DFT results

At the r2SCAN+rVV10 level, Cu3VS4 (110) [P-43m] on a Zn2V2O7 (021) [C2/m] substrate shows a minimum atom–atom distance between film and substrate of 1.86 Å and an interface dipole of -0.908 eV.
According to r2SCAN+rVV10, I4/mmm WSi2(001) on P4/mbm Hf3Si2(100) has a work per unit area to separate the interface into two free surfaces of 3.85 J m⁻², a minimum atom–atom distance between film and substrate of 2.37 Å and a Φ(WSi2) − Φ(Hf3Si2) of 1.23 eV.
According to r2SCAN+rVV10, Cu2SnTe3 (010) [Imm2] on a Mo5Si3 (101) [I4/mcm] substrate, lattice match 3 has a work per unit area to separate the interface into two free surfaces of 2.15 J m⁻², a minimum atom–atom distance between film and substrate of 2.32 Å and a Φ(Cu2SnTe3) − Φ(Mo5Si3) of 0.178 eV.
According to r2SCAN+rVV10, YGe (001) [Cmcm] on a Bi (0001) [R-3m] substrate has a work per unit area to separate the interface into two free surfaces of 0.863 J m⁻², a minimum atom–atom distance between film and substrate of 2.99 Å and a Φ(YGe) − Φ(Bi) of -0.920 eV.